{"formula": "SiHCH3* → SiCH3* + H* on Ni/Si-terminated NiSi(111)", "xc": "rev-vdW-DF2", "remark": "this method missed its lab check; the surface itself rearranges; the saddle is mainly another motion than the bond's breaking", "forward activation barrier from the adsorbed reactant [eV]": 0.32}
{"formula": "decomposition of adsorbed CH2CH to adsorbed CH2 and adsorbed CH on the Ir(211) surface", "xc": "optB88-vdW//rev-vdW-DF2", "remark": "the same calculation in rev-vdW-DF2 missed its lab check", "forward activation barrier from the adsorbed reactant [eV]": 1.32}